Calculated properties

formula & system & functional & remark & ¹⁷O quadrupole coupling constant (C_Q) [MHz] \\
\hline
In-Ga-Zn oxide (amorphous, 1:4:1 metal atomic ratio) & O atom (bonded to 2 In and 2 Ga at 1.89 to 2.55 Å), defect-free, quenched sample 3 & LAK on r2SCAN geometries & such values missed their lab check; a learned potential made the glass & -3.12 \\